Calculated properties

Compound	Symmetry	System	Theory	Remark	Result
Br–Sr pair (neutral atoms, isolated)	-	lowest-energy electronic solution found, classical scattering integral over the repulsive part of the pair potential, energy as E_CM	scalar-relativistic r2SCAN	not checked against measurements	transport cross-section σ_tr at E = 100 eV 4.99 Å²; transport cross-section σ_tr at E = 300 eV 2.94 Å²; transport cross-section σ_tr at E = 1000 eV 1.51 Å²; transport cross-section σ_tr at E = 3000 eV 0.799 Å²
amorphous HfO2 between TaN(001) electrodes with 4.8 more O per nm²	-	O atom (bonded to 4 Hf at 2.14 to 2.33 Å; 4.2 Å into the amorphous HfO2 from the electrode's outer plane) in a stack	LAK ΔSCF on r2SCAN geometries	atoms' shifts narrowly missed their lab check; one small model of the interface; the stack has a lower, rebuilt form; the shift's zero is unsure by a few tenths of an eV	O 1s binding energy shift relative to the average in amorphous HfO₂ at 3 to 5.5 Å from the metal 0.14 eV
substitutional F at the O site in a-InGaZnO with In:Ga:Zn = 2:2:1	-	at an O site with original In–O bond lengths of 2.04, 2.06 and 2.07 Å, E_F at the CBM, referenced to ½F₂ and ½O₂	HSE06 (relaxed in HSE06)	a learned potential made the glass; not checked against measurements; one site in one model	ΔE_f (charge +1) -0.86 eV; ΔE_f (charge -1) 0.39 eV
a 5-layer stack of WS2 in AbA CaC BcB CaC AcA stacking	-	sites lettered from the bottom, anions in capitals	DFT (LDA)	not checked against measurements	lattice constant (fixed at the monolayer value) 3.131 Å; electrostatic potential step Δφ across the slab (vacuum above minus below) 79.7 mV; OOP 2D polarization (positive when pointing up) 0.706 pC/m
SiMe3Cl adsorbed on bare In0.5Ga0.5As(110)	-	coverage 0.69 per nm², intact	RPBE-D3//r2SCAN+rVV10	the same calculation in r2SCAN+rVV10 missed its lab check; the alloy is an ordered stand-in	E_ads (negative for stable adsorption) -0.51 eV
h-BN-like Al₀.₈₃Sc₀.₁₇N with 12.5% In substitution on the cation sublattice, layers constrained to be planar	-	stress-free, Al₃₄Sc₈In₆N₄₈ SQS supercell, one configuration	r2SCAN+rVV10	-	mean Bader charge on Al atoms 2.51 e; mean Bader charge on In atoms 1.62 e; mean Bader charge on Sc atoms 1.89 e; mean Bader charge on N atoms -2.30 e
SiO2 on Si(001) (model 2)	-	O atom (bonded to 2 Si at 1.62 to 1.64 Å with an angle of 138°; 2.7 Å from the defect's centre; 0.5 Å into the Si from the interface) at interstitial H (charge +1; 2.5 Å into the Si from the interface) in a stack	HSE06 ΔSCF	atoms' shifts narrowly missed their lab check; one small model of the interface; includes this model's interface dipole	O 1s binding energy shift relative to the average inside the defect-free amorphous SiO₂ -0.60 eV
Mo	Im-3m	in tension along [221], other stresses relaxed	DFT-r2SCAN	-	Young's modulus E in the linear elastic regime 280 GPa
fluorine loss from adsorbed SiHF (SiHF* → SiH* + F*) on the Mo/Si-terminated (110) slab of tetragonal MoSi₂	-	-	r2SCAN+rVV10//rev-vdW-DF2	the same calculation in rev-vdW-DF2 missed its lab check	activation energy from the adsorbed reactant 0.90 eV
F-capped α-cristobalite SiO₂ (101) facet (4.9 F per nm² before adsorption) loaded with 1.2 adsorbed HF per nm²	-	lateral cell area of 1.63 nm²	HSE06//r2SCAN+rVV10	a rebuilt layer, which a real surface needn't reach	ΔV_vac relative to the unmodified surface, referenced to the bulk-like potential in the slab interior -0.22 eV
gaseous MgCl(SMe)⁻	-	doublet, anion of: chloro(methanethiolato)magnesium	ωB97X-D3(BJ)	-	stockholder (Hirshfeld) charge on Mg 0.01 e; stockholder (Hirshfeld) charge on Cl -0.49 e; Hirshfeld charge on the methanethiolato ligand -0.52 e; integrated spin density on the Mg atom (Hirshfeld partitioning) 0.87; integrated spin density on the Cl atom (Hirshfeld partitioning) 0.05; Hirshfeld spin population on the methanethiolato ligand 0.08
amorphous indium gallium zinc oxide with an atomic ratio of In:Ga:Zn = 5:1:3	-	O atom (bonded to 3 In at 2.05 to 2.19 Å), defect-free quenched configuration #3	HSE06 on r2SCAN geometries	such values missed their lab check; a learned potential made the glass	¹⁷O QCC (C_Q) 6.43 MHz